Calculated properties

Cu3LaSb2 (Cmcm) by r²SCAN+rVV10 -> calculated Eg 0.00 eV
Bi2Ba6O11 (P1) by HSE06 hybrid DFT -> calculated Eg 2.92 eV
CaPb(AsO4)2 (I-4m2) by HSE06 hybrid DFT -> calculated Eg 1.93 eV
Sr3MnO5 (P4/nmm) by r²SCAN+U -> calculated Eg 1.30 eV
ZrGe2N4 (R-3m) by r2SCAN meta-GGA -> calculated Eg 1.47 eV
FeBaN2 (Cmce) by HSE06 hybrid DFT -> calculated Eg 1.45 eV
ZnCdSi2As4 (I-4) by HSE06 hybrid DFT -> calculated Eg 1.66 eV
AlSn3Sb3 (P-3m1) by r²SCAN+rVV10 -> calculated Eg 0.00 eV